Computed values

Q: What does PBEsol give for La3NiAl3Ge2 in P-62m, #189?
A: The enthalpy of formation is -0.7 eV/atom.

Q: What does PBEsol give for Ti_Mo in TaVMoRu in P4mm, #99 (1/8 substitution)?
A: The ΔE_sub is 0.2 eV.

Task: estimate the HSE06 result for a (101)-oriented LaPd4Sn2 surface in I4/mcm, #140 (14.6 Å thick).
Answer: calculated electronic band gap 0.0 eV

Q: What does PET-MAD-S 1.6 (machine-learned potential) give for Cs2ScAgF6 in Fm-3m, #225?
A: The volume is 18 Å^3/atom.

Q: What does r2SCAN give for Pd5SnSe in P4/mmm, #123?
A: The unit-cell parameter a is 4.103 Å and the lattice constant c is 6.938 Å.

Task: estimate the r2SCAN result for a (001)-oriented NbIr2 surface in I41/amd, #141 (6.0 Å thick).
Answer: workfunction 5.0 eV

Q: What does HSE06 give for a (100)-oriented Y3IrO surface in Cmcm, #63 (7.3 Å thick)?
A: The DOS near EF (about ±0.2 eV) is 0.434 states/eV per atom.

Q: What does PET-MAD-S 1.6 (machine-learned potential) give for LaRu in P63/mmc, #194?
A: The G_Hill is 13.79 GPa, the Young's modulus (Voigt–Reuss–Hill average) is 39.09 GPa, the second-order elastic constant C11 is 102.2 GPa, the second-order elastic constant C12 is 65.65 GPa, the second-order elastic constant C13 is 49.97 GPa and the second-order elastic constant C33 is 183.9 GPa.

Task: estimate the HSE06 result for a (110)-oriented Y3NbRu4 surface in P4/mmm, #123 (11.6 Å thick).
Answer: calculated electronic band gap 0.0 eV

Q: What does PBEsol give for the (110) surface of SrLaCoH6 in F-43m (7.7 Å film)?
A: The separation of the film's two opposite outermost atomic planes is 7.102 Å and the minimum interatomic distance is 1.593 Å.

Task: estimate the PBEsol result for Se_P in Y8As4P3S in R-3m, #166 (1/6 substitution).
Answer: ΔE_sub -0.7 eV

Q: What does PBEsol give for Lu substituting for V in AlB2-type VB2 in P6/mmm (1 in 8)?
A: The ΔE_sub is 0.8 eV.

Task: estimate the PBEsol result for Ba2SO in P-4m2, #115.
Answer: volume 32 Å^3/atom

Task: estimate the r2SCAN result for Cr_Fe in Heusler FeCo2Ga (1/8 substitution).
Answer: DOS near EF (about ±0.4 eV) 0.511 states/eV per atom, spin polarization near EF -10.81 %, net spin magnetization integrated over the cell 39.44 μ_B and largest local spin magnetic moment μ_spin 2.967 μ_B

Q: What does BEEF-vdW give for a (11-20)-oriented RuCoNi2 surface in P-6m2, #187 (3.8 Å thick) (remark: doubtful: it includes the strain energy of another functional's geometry)?
A: The surface energy is 2.4 J/m².

Q: What does HSE06 give for a (010)-oriented CaMg2S3 surface in Immm, #71 (5.4 Å thick)?
A: The mean nearest-neighbour (NN) spacing is 2.590 Å, the separation of the film's two opposite outermost atomic planes is 2.934 Å and the minimum interatomic distance is 2.536 Å.